DFT results

With BLYP, we obtain for a Ge atom occupying an Al lattice site (Ge_Al) in a sheet of Al1 Cl3 (x_Ge = 25%) a conduction band minimum below the vacuum level of 6.44 eV. Calculations on a neutral Ti monovacancy (V_Ti) in Al4 Ta1 Ti1 in Imma, #74 (relative to the pure elements, supercell of 24 atoms) with DFT (PBE) (remark: doubtful: it includes the strain energy of another functional's geometry) yield a defect formation enthalpy ΔH_f of 1.69 eV.